Computed values

SbSe$_2$ (#12), Br dopant on a Se site, on the 4i (0.35, 0, 0.4) site by HSE06 (remark: further charges may be stable) → transition level above valence band (+1/-1) 1.16 eV, transition level below conduction band (+1/-1) 0.05 eV
rutile-type iridium(IV) oxide, migration of the O vacancy, path: the easiest by r2SCAN on a learned potential's paths → migration barrier 3.59 eV
La$_2$(HPO$_3$)$_3$·H$_2$O (#15), (100) facet, terminated by HO over H by r2SCAN → calculated gap at face 5.18 eV
MgZn$_2$(AsO$_4$)$_2$ (#14), H at an interstitial site by r2SCAN with HSE06 band edges → transition level above valence band (+1/-1) 3.72 eV, transition level below conduction band (+1/-1) 1.17 eV
LiFe$_6$Ge$_4$ (#166), (01$\bar{1}$2) facet, terminated by half a layer of Li over Fe by r2SCAN → outer atoms move out from slab middle (Li) -0.09 Å
ScPtGe (#62), (100) facet, terminated by PtGe over PtGe by r2SCAN → work function 4.82 eV
Ca$_3$IrO$_6$ (#14), (10$\bar{1}$) facet, terminated by O over O by r2SCAN → outer atoms move out from slab middle (O) -0.10 Å
CoPt3O6 (Cmmm), (021) surface, ending in 2 O over O, from the bulk band edges by r2SCAN+U → electron affinity 5.10 eV
CuInGeSe$_4$ (#82), Sn dopant on an In site by HSE06 → transition level above valence band (+1/0) 1.39 eV, transition level below conduction band (+1/0) 0.35 eV, transition level above valence band (0/-1) 1.51 eV, transition level below conduction band (0/-1) 0.23 eV
BiCuOSe (P4/nmm), Se vacancy by DD-RSH-CAM (remark: further charges may be stable) → transition level above valence band (+2/0) 0.91 eV, transition level below conduction band (+2/0) 0.35 eV
MgNbPd$_6$ (#123), (101) facet, terminated by half a layer of MgPd over 2 Pd by r2SCAN → work function 4.28 eV
V2O5 (C2/m), F on O's site, site 4i at 0.15 0 0.48, in equilibrium with the phases into which the crystal would decompose by r2SCAN+rVV10 with HSE06 band edges (remark: further charges may be stable) → formation energy with Fermi level in mid gap -0.43 eV